Calculated properties

When eakerite (Ca2Al2SnSi6O18(OH)2·2H2O) is calculated with r2SCAN, the volume is 11.5 A^3/atom. When orthorhombic FrPaB2O6 (Pmn21) is calculated with r2SCAN, the volume is 17.5 A^3/atom.